Calculated properties

r2SCAN+rVV10 predicts that a free-standing wurtzite (P6_3mc) GaN(11-20) slab with 10 cation layers (4 H2O adsorbed on each surface per 29 Å² cell) (remark: not checked against measurements) has a diagonal component of the surface stress tensor along the 5.19 Å cell edge (tension positive) of -0.42 N/m, a surface stress perpendicular to the 5.19 Å cell edge (tensile positive) of 1.69 N/m and a shear surface stress abs(f_12) (axis 1 along the 5.19 Å lattice vector) of 0.00 N/m.